Computed values

* In3BN4 (P3m1): DFT (PBEsol) (remark: doubtful: the gap is so narrow that the bands may be crossed or inverted) theoretical band gap 0.14 eV